* YHf3N4 in Cmmm: r2SCAN (remark: with spin-orbit coupling) energy above the lowest-energy combination of other phases 41 meV per atom
* MnCdBi in P4/nmm: r2SCAN (remark: with spin-orbit coupling) energy above the lowest-energy combination of other phases 55 meV per atom
* cubic GeTe in Fm-3m: r²SCAN+rVV10 (remark: with spin-orbit coupling) energy above the lowest-energy combination of other phases 52 meV per atom
* Sr2AuSb in Fm-3m: r2SCAN (remark: with spin-orbit coupling) energy above the lowest-energy combination of other phases 33 meV per atom
* La16Bi15ScO48 in R3: B3LYP (remark: with spin-orbit coupling) energy above the lowest-energy combination of other phases 110 meV per atom
* CrAs in P6_3/mmc: r2SCAN energy above the lowest-energy combination of other phases -106 meV per atom
* CdSbO3 in R3: r²SCAN+rVV10 (remark: with spin-orbit coupling) energy above the lowest-energy combination of other phases 122 meV per atom
* Ba3PtO4 in I4/mmm: r²SCAN+rVV10 (remark: with spin-orbit coupling) energy above the lowest-energy combination of other phases 41 meV per atom
* RbCrF6 in R-3: r²SCAN+U energy above the lowest-energy combination of other phases -54 meV per atom
* Gd4Ni3Bi8 in P-4m2: r2SCAN (remark: with spin-orbit coupling) energy above the lowest-energy combination of other phases 55 meV per atom
* Bi11In20MoSe48 in P1: r²SCAN+rVV10 (remark: with spin-orbit coupling) energy above the lowest-energy combination of other phases 106 meV per atom
* ZnAlBiTe in R3m: r²SCAN+rVV10 (remark: with spin-orbit coupling) energy above the lowest-energy combination of other phases 48 meV per atom
* LaAu3 in P6_3/mmc: r2SCAN (remark: with spin-orbit coupling) energy above the lowest-energy combination of other phases 55 meV per atom
* TaW2B4 in Immm: r2SCAN (remark: with spin-orbit coupling) energy above the lowest-energy combination of other phases 32 meV per atom
* SrGaP in Pnma: r2SCAN energy above the lowest-energy combination of other phases 252 meV per atom, cohesion energy 3.38 eV/atom, electronic density of states at the Fermi level N(EF) 0.14 per eV per atom
* Ti4TaN4 in I4/m: r2SCAN (remark: with spin-orbit coupling) energy above the lowest-energy combination of other phases 42 meV per atom
* BiZn24Ga23O24N24 in Cm: r2SCAN (remark: with spin-orbit coupling) energy above the lowest-energy combination of other phases 97 meV per atom
* Bi5Ir2O12 in C2/m: r2SCAN (remark: with spin-orbit coupling) energy above the lowest-energy combination of other phases 55 meV per atom
* BiGaSe in Pnma: r²SCAN+rVV10 (remark: with spin-orbit coupling) energy above the lowest-energy combination of other phases 59 meV per atom
* PtAsS in Pca2_1: r2SCAN (remark: with spin-orbit coupling) energy above the lowest-energy combination of other phases 95 meV per atom
* Ta3O6N in Cm: r²SCAN+rVV10 energy above the lowest-energy combination of other phases 44 meV per atom, cohesion energy 7.47 eV/atom
* NaCuTe in P4/nmm: r²SCAN+rVV10 (remark: with spin-orbit coupling) energy above the lowest-energy combination of other phases 34 meV per atom
* Ag8Al8PoS15 in C2: r2SCAN (remark: with spin-orbit coupling) energy above the lowest-energy combination of other phases 36 meV per atom
* LaB12 in Fm-3m: r2SCAN energy above the lowest-energy combination of other phases 149 meV per atom, electronic density of states at the Fermi level N(EF) 0.08 per eV per atom